Computed values

gas-phase reaction Hf(NMe2)3(acac) → Hf(NMe2)3 + acac, acac: acetylacetonato by r2SCAN-D4//PBE0-D3(BJ) (remark: not checked against measurements) -> bond dissociation enthalpy at 298 K 513.3 kJ/mol